- Au₄Sc₃Y in R3̄m, No. 166: DFT (r2SCAN) mean Bader atomic volume of yttrium 15.2 Å3, mean Bader atomic volume of scandium 11.2 Å3, mean Bader atomic volume of gold 28.6 Å3
- BaP₂ in Pc, No. 7: r2SCAN+rVV10 mean Bader atomic volume of barium 27.1 Å3, mean Bader atomic volume of phosphorus 26.4 Å3
- UNa₂F₆ in Immm, No. 71: r2SCAN+U mean Bader atomic volume of sodium 8.3 Å3, mean Bader atomic volume of uranium 16.2 Å3, mean Bader atomic volume of fluorine 15.2 Å3
- Y2Hf3Zn2 in R3m: DFT (r2SCAN) mean Bader atomic volume of yttrium 17.3 Å3, mean Bader atomic volume of hafnium 24.2 Å3, mean Bader atomic volume of zinc 24.8 Å3
- V₃Ba₂HP₆O₂₂ in P1̄, No. 2: r2SCAN+U mean Bader atomic volume of barium 25.3 Å3, mean Bader atomic volume of vanadium 7.9 Å3, mean Bader atomic volume of hydrogen 1.0 Å3, mean Bader atomic volume of phosphorus 2.8 Å3, mean Bader atomic volume of oxygen 15.5 Å3
- Pd6Au5As in Immm: DFT (r2SCAN) mean Bader atomic volume of palladium 15.1 Å3, mean Bader atomic volume of gold 17.9 Å3, mean Bader atomic volume of arsenic 13.6 Å3
- PtRhZr₂ in Amm2, No. 38: DFT (r2SCAN) mean Bader atomic volume of zirconium 13.7 Å3, mean Bader atomic volume of rhodium 22.7 Å3, mean Bader atomic volume of platinum 24.6 Å3
- C₆H₁₅BrN₃NaO₃ in P31c, No. 159: r2SCAN+rVV10 mean Bader atomic volume of sodium 8.7 Å3, mean Bader atomic volume of carbon 6.0 Å3, mean Bader atomic volume of oxygen 15.2 Å3, mean Bader atomic volume of nitrogen 15.4 Å3, mean Bader atomic volume of hydrogen 4.4 Å3, mean Bader atomic volume of bromine 36.7 Å3